First-principles data

r²SCAN predicts that the In₂Ga₂N₃As(112̄0) surface (P3m1, #156) (3.5 Å film) has a surface energy of 0.66 J/m2. GGA-PBEsol predicts that a (101̄1)-oriented slab of Cr₂Pd₂C (about 7 Å thick (on the ordered crystal's own axes), with Ti for the outermost Cr) has a mean distance to the nearest neighbour of 2.208 Å, a height between the outermost atoms of 6.440 Å and a distance from a replaced site to the nearest atom of the rest of the film of 2.030 Å. LDA gives a two-dimensional structure of ordered Zr₀.₅Ti₀.₅SeTe (Pm, #6) (1 layer) a work function of 5.28 eV. GGA-PBEsol predicts that the (101) surface of Mg4AgGa5 (P4/mmm) (11.9 Å film) (remark: doubtful: the cells may differ in a second way, such as a distortion that only some of them made, so their differences needn't come from the stated change) has a surface energy of 0.82 J/m2.